Computed values

crystal & space group & system & theory & remark & result \\
\hline
Ti3InN & Pm-3m & Rh substituting for Ti, 1 in 24 & optPBE-vdW & doubtful & total magnetic moment per cell 0.004 Bohr magnetons; maximum local spin moment 0.003 Bohr magnetons \\
pyrite-type SnO₂ & - & Ir incorporated on the Sn sublattice, 1 in 8 & optB88-vdW & - & total magnetic moment per cell 1.031 Bohr magnetons; maximum local spin moment 0.580 Bohr magnetons \\
trigonal Ba1 Pb2 S3 & P-3m1 & P incorporated on the S sublattice (next to 3 Ba and 3 Pb), 8.33% P & DFT-PBEsol & doubtful: the moment doesn't fit the electron count, so bands are partly filled on this k-mesh & total magnetic moment per cell 0.662 Bohr magnetons; maximum local spin moment 0.139 Bohr magnetons \\
tetragonal As2 Cd1 Cs2 Sr1 & P-4m2 & Ge incorporated on the As sublattice, 1 in 16 & DFT-PBEsol & - & total magnetic moment per cell 1 Bohr magnetons; maximum local spin moment 0.440 Bohr magnetons \\
kesterite-type Cu₂ZnSnS₄ & - & Ir incorporated on the Sn sublattice, 1 in 4 & DD-RSH-CAM & doubtful & total magnetic moment per cell 1 Bohr magnetons; maximum local spin moment 0.644 Bohr magnetons \\
trigonal Al4 As6 B1 In1 & P3m1 & Sn incorporated on the As sublattice (site 4 of 6), 1 in 24 & SOGGA & doubtful: the moment doesn't fit the electron count, so bands are partly filled on this k-mesh & total magnetic moment per cell 0.784 Bohr magnetons; maximum local spin moment 0.126 Bohr magnetons \\
tetragonal Rb4 S1 Se1 & P4/mmm & Cl incorporated on the S sublattice, 12.5% Cl & DFT-HSE06 & doubtful & total magnetic moment per cell 1 Bohr magnetons \\
orthorhombic Al1 Mn1 S4 Y1 & Imma & Ga incorporated on the Al sublattice, 1 in 4 & DFT-r2SCAN & not the ground state & total magnetic moment per cell 19.98 Bohr magnetons; maximum local spin moment 4.497 Bohr magnetons \\
double perovskite Sr₂CaMoO₆ & - & Lu incorporated on the Sr sublattice, 1 in 8 & DFT-PBEsol & doubtful & total magnetic moment per cell 0.169 Bohr magnetons; maximum local spin moment 0.027 Bohr magnetons \\
monoclinic In1 La1 O3 & P2₁/m & neutral vacancy on the La sublattice, 30-atom cell & r2SCAN+D3(BJ)-ATM & - & total magnetic moment per cell 3 Bohr magnetons; maximum local spin moment 0.695 Bohr magnetons \\
monoclinic Mn1 O4 Ti1 & P2/c & neutral antisite Mn on the Ti sublattice, 24-atom cell & DFT-r2SCAN & not the ground state & total magnetic moment per cell 15 Bohr magnetons; maximum local spin moment 2.660 Bohr magnetons \\
InSnVBr6 & P312 & Se substituting for Br, 1 in 18 & DFT-r2SCAN & - & total magnetic moment per cell 5 Bohr magnetons; maximum local spin moment 2.212 Bohr magnetons \\